First-principles data

crystal & space group & method & remark & enthalpy of formation [eV atom⁻¹] & observed \\
\hline
15R-zinc monosulfide & - & PBE+D3(BJ) & doubtful: it includes the strain energy of another functional's geometry & -0.91 & ZnS (zinc blende, F-43m): formation enthalpy = -49.2 kcal/mol (298 K) \\
In2GaAsSb2 & P3m1 & PET-OMat-S (machine-learned potential) & - & -0.14 & - \\